Within LDA, a (110) superlattice of perovskite SrTiO3 and SrSnO3 (1 and 1 cation planes in turn, stress-free) (remark: not checked against measurements) is found to have an energy relative to 0.5 perovskite SrTiO3 + 0.5 perovskite SrSnO3 of 65.7 meV per formula unit.